BaZn<sub>5</sub> (space group Cmcm) | r²SCAN | r2SCAN square-wire resistivity ρ (w = 8 nm, T = 300 K): 39.8 μΩ-cm
Sr(PF6)Cl (space group Pnma) | r²SCAN | total magnetic moment per atom: 0.0 μ_B/atom
NiGe3F6 (space group P3m1) | r²SCAN+U | mass per unit volume: 3.08 g/cm^3 | energy above the convex hull of competing phases: 260 meV/atom
TaOBr<sub>2</sub> (space group Pmmn) | r²SCAN+rVV10 | mass per unit volume: 6.55 g/cm^3 | energy above the convex hull of competing phases: -15 meV/atom | cohesive energy (E<sub>coh</sub>): 5.34 eV atom⁻¹